Computed values

We ran LDA on Be2SrAs2 in P-3m1, no. 164 and found that its direction-averaged hole mass mh (harmonic mean) is 0.220 m₀.

We ran LDA on ordered Cd0.25Mg0.75S0.5Te0.5 in Pm, no. 6 (remark: doubtful) and found that its direction-averaged hole mass mh (harmonic mean) is 0.398 m₀.

When ordered CdBr0.5Cl2.5 in C2, no. 5 is calculated with PBEsol (remark: doubtful), the direction-averaged hole mass mh (harmonic mean) is 3.542 m₀.

We ran r2SCAN on ZrSi2C3 in Imm2, no. 44 and found that its direction-averaged hole mass mh (harmonic mean) is 0.813 m₀.

When HfSeH2 in I4mm, no. 107 is calculated with WC, the direction-averaged hole mass mh (harmonic mean) is 0.324 m₀.

We ran rVV10 on YLuAt6 in Amm2, no. 38 and found that its direction-averaged hole mass mh (harmonic mean) is 0.741 m₀, its maximum phonon frequency at Γ (simulation cell) is 155.5 cm⁻¹ and its mixing energy relative to LuAt3 and YAt3 in the Cmcm structure is 3.735 meV per atom.

We ran PBEsol on Ba2SbNbO6 in C2/m, no. 12 (remark: doubtful) and found that its direction-averaged hole mass mh (harmonic mean) is 0.316 m₀.

When ordered Ba0.5Sr1.5MgSbAs in Cm, no. 8 is calculated with vdW-DF, the direction-averaged hole mass mh (harmonic mean) is 0.386 m₀ and the mixing energy relative to BaSr3Mg2Sb4 and BaSr3Mg2As4 in the Cm structure is -4.336 meV per atom.

When Ag2HgO4 in I41/a is calculated with PBEsol (remark: doubtful: two programs disagree under PBEsol), the direction-averaged hole mass mh (harmonic mean) is 2.405 m₀ and the C33 is 152.0 GPa.

We ran rev-vdW-DF2 on RbRhTe2 in R3m, no. 160 (remark: doubtful) and found that its direction-averaged hole mass mh (harmonic mean) is 0.740 m₀.

We ran PBEsol on CsAsO3 in Pmmn, no. 59 (remark: doubtful) and found that its direction-averaged hole mass mh (harmonic mean) is 3.105 m₀.

We ran PBEsol on Cd2Zn3S4Se in I-4m2 and found that its direction-averaged hole mass mh (harmonic mean) is 0.321 m₀, its Voigt–Reuss–Hill shear modulus is 24.11 GPa, its modulus of elasticity (Hill average) is 64.76 GPa, its C11 is 109.1 GPa and its C12 is 36.15 GPa.

We ran PBEsol on Mg3GeSe4 in I-42m, no. 121 and found that its direction-averaged hole mass mh (harmonic mean) is 0.732 m₀, its C11 is 53.41 GPa, its C12 is 41.36 GPa, its C13 is 41.21 GPa and its C33 is 53.76 GPa.

When H4PbNCl3 in R3 is calculated with LDA, the direction-averaged hole mass mh (harmonic mean) is 0.452 m₀.

When ordered K0.5Li0.5BeP in P-3m1, no. 164 is calculated with r2SCAN, the direction-averaged hole mass mh (harmonic mean) is 0.437 m₀.

When CsLiI2 in Immm is calculated with PBEsol (remark: doubtful), the direction-averaged hole mass mh (harmonic mean) is 0.877 m₀.

When AgAlCOCl4 in P-1 is calculated with rVV10 (remark: doubtful), the direction-averaged hole mass mh (harmonic mean) is 3.867 m₀.

When CsLiCdSe2 in I-4m2, no. 119 is calculated with r2SCAN, the direction-averaged hole mass mh (harmonic mean) is 0.709 m₀.

When RaSrSe2 in R-3m, no. 166 is calculated with PBEsol (remark: doubtful: two programs disagree under PBEsol), the direction-averaged hole mass mh (harmonic mean) is 0.496 m₀.

We ran r2SCAN+D3(BJ)-ATM on ordered Ga2Te1.5Se1.5 in P1, no. 1 and found that its direction-averaged hole mass mh (harmonic mean) is 0.362 m₀.

When CsKHgO2 in I4mm, no. 107 is calculated with AM05 (remark: doubtful), the direction-averaged hole mass mh (harmonic mean) is 1.676 m₀.

We ran r2SCAN on Be3CdZn2S6 in P3m1 and found that its direction-averaged hole mass mh (harmonic mean) is 0.685 m₀.

When ScSnIO6 in P312 is calculated with WC (remark: doubtful: it relaxed to a cell whose proportions differ from the given one's by over 8%), the direction-averaged hole mass mh (harmonic mean) is 2.129 m₀.

We ran MS1 on B4PAs2Sb in Pmm2, no. 25 (remark: doubtful) and found that its direction-averaged hole mass mh (harmonic mean) is 0.282 m₀.

We ran r2SCAN on K2GaBiO4 in P2/m, no. 10 and found that its direction-averaged hole mass mh (harmonic mean) is 1.033 m₀.

When H2Ba2SOI2 in Cm is calculated with r2SCAN (remark: doubtful), the direction-averaged hole mass mh (harmonic mean) is 3.443 m₀.

When Ba2RhVO6 in Fm-3m, no. 225 is calculated with PBEsol (remark: doubtful: the gap is so narrow that the bands may be inverted), the direction-averaged hole mass mh (harmonic mean) is 2.090 m₀.

When Cs3FCl2 in P-3m1 is calculated with TASK (remark: doubtful), the direction-averaged hole mass mh (harmonic mean) is 2.857 m₀.

We ran r2SCAN on MgGa4P4S in R3m, no. 160 and found that its direction-averaged hole mass mh (harmonic mean) is 0.293 m₀.

When Ba2Ca4P2SbAs in I4mm is calculated with r2SCAN-L, the direction-averaged hole mass mh (harmonic mean) is 1.715 m₀ and the mixing energy relative to BaCa2PSb and BaCa2PAs in the P4mm structure is 1.531 meV per atom.

We ran LDA on Na3Ir3Se5S in Cm, no. 8 (remark: doubtful) and found that its direction-averaged hole mass mh (harmonic mean) is 0.953 m₀.

We ran PBEsol on ZnCd4In2S8 in I-4m2, no. 119 and found that its direction-averaged hole mass mh (harmonic mean) is 0.402 m₀, its Voigt–Reuss–Hill shear modulus is 18.72 GPa, its modulus of elasticity (Hill average) is 49.65 GPa, its C11 is 74.51 GPa, its C12 is 24.34 GPa and its C13 is 41.68 GPa.